Calculated properties

Calculations on V_Ag (q = 0) (site 1 of 2) in Ag3Zn3Ge2 (Pmm2, No. 25) (32-atom cell, from the pure elements) with MACE-MPA-0 (machine-learned potential) yield a formation enthalpy of 0.2 eV.

With PW91, we obtain for the (11-20) face of Sc2O3 (R3m, No. 160) (6.8 Å film) an EA of 1.9 eV.

With HSE06@PBE, we obtain for Ga2YInAl2N6 (Cm) a calculated energy band gap of 2.7 eV.

Calculations on the (10-10) face of Li5Al4 (P-3m1, No. 164) (11.5 Å film) with DFT-PBEsol yield a workfunction of 3.4 eV.

With r2SCAN+D3(BJ), we obtain for O substituting for N (next to 3 Hf and 3 Nb) in Hf2Zr2NbN5 (R3m) (1 in 20) a ΔE_sub of -1.4 eV.

Calculations on GaAlS3 (R-3, No. 148) with DFT-PBEsol yield an a-axis lattice constant of 6.075 Å, a unit-cell edge length c of 16.44 Å, a D_calc of 3.658 g cm⁻³, a ⟨dNN⟩ of 2.373 Å and a mean Al–neighbor distance (6 nearest neighbors) of 2.404 Å.

With vdW-DF-cx, we obtain for a neutral S-on-Mo antisite in 2H-MoS2 (P63/mmc) (24-atom cell, S-rich) (remark: doubtful: it includes the strain energy of another functional's geometry) a formation enthalpy of 2.6 eV.

With DFT-PBEsol, we obtain for the (100) surface of ZrGeO4 (C2/m) (5.6 Å film) a surface energy σ of 0.7 J/m2.